First-principles data

Q: What does r2SCAN+rVV10 give for a surface Ru atom (bonded to 9 Ru, and to 2 C and Ru of the adsorbate; 0.2 Å above the adsorbate-free surface's top heavy atom; one of 2 alike) beside intact adsorbed tricarbonyl(1,3-cyclohexadiene)ruthenium on adsorbate-free Ru(0001) (coverage 0.99 per nm²) (remark: at best metastable, as a reacted form is lower)?
A: The Ru-Ru bond length (min) is 2.68 Å, the max. Ru-Ru bond distance is 2.79 Å, the shortest Ru–C bond length to the adsorbate is 2.25 Å, the longest surface–adsorbate Ru–C bond is 2.35 Å and the distance from Ru to the bonded Ru atom of the adsorbate is 2.77 Å.